Calculated properties

Crystal & Space group & Theory & Electric field gradient Vzz at Ir [×10²¹ V/m²] & EFG asymmetry parameter η at the Ir site \\
\hline
BaIrPdIn2 & P4/nmm & r2SCAN meta-GGA & -10.0 & 0.00 \\
CrFe14Ir & Cmmm & r2SCAN meta-GGA & 16.3 & 0.24 \\